compound, space group, functional, calculated band gap [eV], measured
triclinic silver lead fluoride AgPbF₆, "P1̄, no. 2", HSE06, 2.78, -
orthorhombic potassium yttrium copper sulfide KY₂CuS₄, "Cmcm, no. 63", HSE06, 1.94, -
monoclinic cesium rhodium neptunium sulfide Cs₂Rh₂NpS₆, "C2/m, no. 12", HSE06, 2.13, -
cubic intermetallic V₆MnFe, "Pm3̄, no. 200", r²SCAN, 0.00, -
Sr2Fe3Sb(PO4)6, R3, HSE06, 4.00, -
monoclinic titanium niobium telluride Ti₄NbTe₈, "C2/m, no. 12", HSE06, 0.00, -
monoclinic sodium indium chromium chloride NaIn₃Cr₂Cl₉, "C2/m, no. 12", HSE06, 0.52, -
orthorhombic Ba₅I₂O₁₂, "Pnma, no. 62", HSE06, 4.61, -
Si-III, -, HSE06, 0.00, "band gap 0.03 eV (BC8, direct)"
rhombohedral BaCo₃V₂O₈(OH)₂, "R3̄m, no. 166", HSE06, 3.82, -
trigonal strontium magnesium ruthenium oxide SrMgRu₂O₈, "P3̄m1, no. 164", HSE06, 2.42, -
trigonal LaTiTeO₆, "P312, no. 149", HSE06, 0.59, -
orthorhombic ScOCl, "Pmmn, no. 59", HSE06, 6.00, -
monoclinic barium platinum phosphide BaPt₄P₆, "C2/c, no. 15", HSE06, 0.99, -
monoclinic sodium chromium neptunium oxide NaCrNpO₆, "C2/c, no. 15", HSE06, 2.22, -
triclinic yttrium niobium oxide Y₃NbO₇, "P1̄, no. 2", GW (G₀W₀@r2SCAN), 5.00, -
orthorhombic C₅H₆Br₂N₂, "Cmce, no. 64", HSE06, 3.83, -
monoclinic rubidium silver americium bromide Rb₂AgAmBr₆, "C2/m, no. 12", HSE06, 1.92, -
monoclinic C₃N₃Cl₃, "C2/c, no. 15", r2SCAN+rVV10, 4.03, -
tetragonal Ti₆CON, "P4₂nm, no. 102", r²SCAN, 0.00, -
triclinic calcium cobalt platinum oxide Ca₂CoPtO₆, "P1̄, no. 2", HSE06, 0.67, -
rhombohedral intermetallic LaYBi₂, "R3̄m, no. 166", HSE06, 0.00, -
Gd4GeO8, Pnma, HSE06, 4.94, -
rhombohedral magnesium tin selenide MgSn₄Se₅, "R3̄m, no. 166", HSE06, 0.00, -